Simulation summary

## clean (111) surface of copper, O atom (bonded to C and Al) of intact adsorbed Al(OMe)3, coverage = 1.14/nm2
r²SCAN+rVV10 results
bond length d(O-C): 1.40 Å
bond length d(O-Al): 1.70 Å
vertical offset Δz from the highest non-H atom of the pre-adsorption surface: 3.4 Å